Task: estimate the r2SCAN with HSE06 band edges result for a silicon dopant on an aluminum site in chalcopyrite CuAlSe₂ in I4̄2d, #122 (remark: further charges may be stable).
Answer: E(+1/-1) - E_VBM 1.77 eV and E_CBM - E(+1/-1) 0.51 eV

Q: What does HSE give for a native carbon interstitial in T2-MgAl₂C₂?
A: The E(-1/-2) - E_VBM is 1.79 eV and the E_CBM - E(-1/-2) is 0.70 eV.